Calculated properties

- WPt3Cu2(101) slab (P4/mmm), film thickness 10.7 Å: r2SCAN work function 4.99 eV